Computed values

compound, symmetry, system, functional, result
BiSbSeTe2, R-3m, "atomically thin sheet, 2 ML", HISS+SOC, computed minimum direct energy gap 0.404 eV
B5SbAs4, R3m, -, TASK, computed minimum direct energy gap 2.057 eV
Fr2KYBr6, Fm-3m, "(110) surface, 8.2 Å film", HSE06, computed minimum direct energy gap 5.081 eV
BiCaO2I, Cmcm, "(110) surface plane, 15.7 Å thick film", LDA, computed minimum direct energy gap 2.937 eV
Li2TeCl6, P-31m, "atomically thin sheet, 1L", HSE06+D3, computed minimum direct energy gap 3.925 eV; hole effective mass (harmonic mean over directions) 3.316 mₑ
Ba2SbSnP, P21/m, "(010) surface, 4.6 Å film", HSE06, computed minimum direct energy gap 0.869 eV
YBr3, R-3, "atomically thin sheet, 1L", HSE06+D3(BJ), computed minimum direct energy gap 5.340 eV
ordered MoS0.5Te1.5, Pmn21, "atomically thin sheet, 2 ML", evGW0@r2SCAN, computed minimum direct energy gap 1.286 eV
ordered In0.25Al0.75P0.75As0.25, Cm, -, LDA, computed minimum direct energy gap 1.720 eV
Al2In2NP3, P3m1, "(11-20) surface plane, 3.8 Å thick film", HSE12s, computed minimum direct energy gap 3.015 eV
B2NP, P-4m2, "(100) surface plane, 7.2 Å thick film", HISS, computed minimum direct energy gap 1.964 eV
PbN3Br, Pnma, "(010) surface plane, 4.2 Å thick film", HISS, computed minimum direct energy gap 4.199 eV